First-principles data

Ca2Hf3O8 (C2/m) / r2SCAN / magnetic moment per atom 0.00 μB per atom
monoclinic ScVO4 (scandium orthovanadate) (P2/c) / r2SCAN / magnetic moment per atom 0.00 μB per atom
tetragonal Hf2SiAs3 (P-4m2) / r2SCAN / mass density 9.33 g/cc / decomposition energy (negative if stable) 11 meV per atom / E_coh 5.13 eV atom⁻¹ / DOS(EF) 0.27 per eV per atom
LiBa15Sn8Te24 (P1) / HSEsol / cell volume per atom 39.5 Å³/atom
monoclinic Mg3CuGa3(2 0 -1) (C2/m) / r2SCAN (remark: on (20−1), next to Ga and Mg) / DFT-r2SCAN reaction barrier for H2 dissociation starting from the free molecule and clean surface 0.73 eV / H2 dissociated-state energy with the fragments next to each other (r2SCAN meta-GGA) -0.16 eV / r²SCAN transition state energy for dissociative chemisorption of H2 0.73 eV
monoclinic Na3GdI6 (C2) / r2SCAN+rVV10 / ΔHf -1.51 eV atom⁻¹
TaV3C2 (Imma), (001) surface / r2SCAN+rVV10 / electron work function 3.72 eV
rhombohedral SmThN2 (R-3m) / r2SCAN / mass density 10.17 g/cc / decomposition energy (negative if stable) 6 meV per atom / DOS(EF) 0.29 per eV per atom
X2-scandium monosilicate, interstitial cobalt atom / the study of a defect (r2SCAN, against HSE06's band edges) / defect formation energy at mid-gap under the most favorable growth conditions 2.26 eV / ΔEf of the interstitial (EF at mid-gap, μ of the pure element) 2.26 eV
rhombohedral Bi6MoO12 (R-3), interstitial arsenic atom / the study of a defect (r2SCAN, against HSE06's band edges, with one trapped carrier's self-interaction removed) / defect formation energy at mid-gap under the most favorable growth conditions 0.41 eV / ΔEf of the interstitial (EF at mid-gap, μ of the pure element) -0.45 eV
CaTa2C3 (P-3m1) / r2SCAN / mass density 9.70 g/cc / decomposition energy (negative if stable) 116 meV per atom / E_coh 7.23 eV atom⁻¹ / DOS(EF) 0.16 per eV per atom
monoclinic In2V2O7 (C2/m) / HSE06 / computed smallest direct gap 1.28 eV
low-temperature trivanadium pentoxide / r2SCAN+U / B0 210 GPa [experimental value: bulk modulus = 269 GPa (single crystal, isothermal, linear PV fit, diamond anvil cell XRD)]
Tb2FeRuSi2 (P-4m2), neutral Fe vacancy / r2SCAN+rVV10 (remark: 4f moments left out) / vacancy-induced Δμ_tot -2 Bohr magnetons
WIn15Sb8P8 (C2) / r2SCAN+rVV10 / largest atom-resolved magnetic moment 0.55 Bohr magnetons / magnetic polarization J 0.00 T / magnitude of the spin polarisation P at the Fermi energy 0.00 % / E(lowest non-FM order) − E(FM) -4 meV per magnetic atom
monoclinic CaTi8Sn15O32 (Cm) / r2SCANh / computed energy gap 1.89 eV